{"formula": "amorphous In-Ga-Zn oxide (In:Ga:Zn = 2:1:1)", "case": "In atom (neighbours O at 2.10, 2.18, 2.18, 2.20, 2.29 and 2.39 Å; nearest metal In at 3.20 Å; 5.14 Å from the defect) at an O vacancy (charge +1; the missing O was bonded to 3 In and 1 Zn; nearest metals In at 1.9 Å, Zn at 2.2 Å, In at 2.3 Å, In at 2.4 Å and Ga at 3.3 Å)", "xc": "HSE06 on r2SCAN geometries", "remark": "a learned potential made the glass; this form is never the stable one in HSE06", "net s spin on the atom (in its PAW sphere) [electrons]": 0.002, "net p spin on the atom (in its PAW sphere) [electrons]": 0.000, "net d spin on the atom (in its PAW sphere) [electrons]": 0.000}
{"formula": "amorphous InGaZnO4 with a low mass density of 4.75 g cm⁻³", "case": "O atom (neighbours Ga at 1.82 Å (which has 3 O), Ga at 1.84 Å (4 O), In at 2.27 Å (5 O); 3.22 Å from the defect) at an O vacancy (charge +1; the missing O was bonded to 1 In, 2 Ga and 1 Zn; nearest metals Ga at 1.9 Å, Ga at 2.1 Å, In at 2.3 Å, Zn at 2.5 Å and Ga at 2.9 Å)", "xc": "r2SCAN meta-GGA", "remark": "a learned potential made the glass; this form is never the stable one in HSE06", "net s spin on the atom (in its PAW sphere) [electrons]": 0.007, "net p spin on the atom (in its PAW sphere) [electrons]": 0.054}
{"formula": "amorphous gallium-zinc oxide (5:1 Ga:Zn)", "case": "Ga atom (neighbours O at 1.82, 1.87, 1.94 and 1.97 Å; nearest metal Ga at 2.84 Å; 1.64 Å from the defect) at an O vacancy holding one H (charge 0; as H on metal; the missing O was bonded to 3 Ga; nearest metals Ga at 1.6 Å, Ga at 1.7 Å, Ga at 1.9 Å, Zn at 3.2 Å and Ga at 3.3 Å)", "xc": "r2SCAN meta-GGA", "remark": "a learned potential made the glass; this form is never the stable one in HSE06", "net s spin on the atom (in its PAW sphere) [electrons]": 0.035, "net p spin on the atom (in its PAW sphere) [electrons]": 0.035, "net d spin on the atom (in its PAW sphere) [electrons]": 0.013}
{"formula": "amorphous Ga2O3 (a-Ga2O3)", "case": "Ga atom (neighbours O at 1.84, 1.85, 1.89 and 1.91 Å; nearest metal Ga at 3.01 Å; 4.41 Å from the defect) at an O vacancy holding one H (charge 0; as H on metal; the missing O was bonded to 3 Ga; nearest metals Ga at 1.8 Å, Ga at 1.8 Å, Ga at 2.5 Å, Ga at 3.1 Å and Ga at 3.4 Å)", "xc": "LAK on r2SCAN geometries", "remark": "a learned potential made the glass; this form is never the stable one in HSE06", "net s spin on the atom (in its PAW sphere) [electrons]": 0.005, "net p spin on the atom (in its PAW sphere) [electrons]": 0.005, "net d spin on the atom (in its PAW sphere) [electrons]": 0.001}
{"formula": "amorphous phase of In-Ga-Zn-O with 5:1:6 cation stoichiometry", "case": "In atom (neighbours O at 2.06, 2.08, 2.11 and 2.22 Å; H at 2.09 Å; nearest metal Zn at 3.06 Å; 2.09 Å from the defect) at interstitial H (charge 0; as H on metal; nearest metals Zn at 1.8 Å, Zn at 1.8 Å, In at 2.1 Å, Zn at 2.9 Å and In at 3.5 Å)", "xc": "LAK on r2SCAN geometries", "remark": "a learned potential made the glass; the structure isn't a minimum in HSE06; this form is never the stable one in HSE06", "net s spin on the atom (in its PAW sphere) [electrons]": -0.004, "net p spin on the atom (in its PAW sphere) [electrons]": -0.002, "net d spin on the atom (in its PAW sphere) [electrons]": 0.009}
{"formula": "amorphous indium-gallium oxide (1:5 In:Ga)", "case": "Ga atom (neighbours O at 1.85, 1.85, 1.88 and 1.90 Å; nearest metal Ga at 3.00 Å; 2.34 Å from the defect) at an O vacancy holding one H (charge 0; as H on metal; the missing O was bonded to 1 In and 3 Ga; nearest metals Ga at 1.9 Å, Ga at 2.1 Å, In at 2.3 Å, Ga at 2.3 Å and In at 3.5 Å)", "xc": "r2SCAN meta-GGA", "remark": "a learned potential made the glass; it may ionize in a larger cell; this form is never the stable one in HSE06", "net s spin on the atom (in its PAW sphere) [electrons]": 0.004, "net p spin on the atom (in its PAW sphere) [electrons]": 0.005, "net d spin on the atom (in its PAW sphere) [electrons]": 0.003}
{"formula": "amorphous phase of In-Ga-Zn-O with 3:2:1 cation stoichiometry", "case": "In atom (neighbours O at 2.08, 2.09, 2.14, 2.15 and 2.46 Å; H at 2.02 Å; nearest metal In at 3.16 Å; 2.02 Å from the defect) at an O vacancy holding one H (charge 0; as H on metal; the missing O was bonded to 3 In; nearest metals In at 2.0 Å, In at 2.3 Å, In at 2.5 Å, In at 3.0 Å and In at 3.5 Å)", "xc": "HSE06 on r2SCAN geometries", "remark": "a learned potential made the glass; it may ionize in a larger cell; this form is never the stable one in HSE06", "net s spin on the atom (in its PAW sphere) [electrons]": 0.009, "net p spin on the atom (in its PAW sphere) [electrons]": 0.015, "net d spin on the atom (in its PAW sphere) [electrons]": 0.005}
{"formula": "amorphous Ga-Zn oxide (Ga:Zn = 1:5)", "case": "H atom (neighbours Zn at 1.60 Å (which has 3 O), Zn at 1.86 Å (4 O); nearest O at 2.54 and 2.59 Å) at an O vacancy holding one H (charge 0; as H on metal; the missing O was bonded to 4 Zn; nearest metals Zn at 1.9 Å, Zn at 1.9 Å, Zn at 1.9 Å, Zn at 2.7 Å and Zn at 2.9 Å)", "xc": "r2SCAN meta-GGA", "remark": "a learned potential made the glass; it may ionize in a larger cell; this form is never the stable one in HSE06", "net s spin on the atom (in its PAW sphere) [electrons]": 0.022}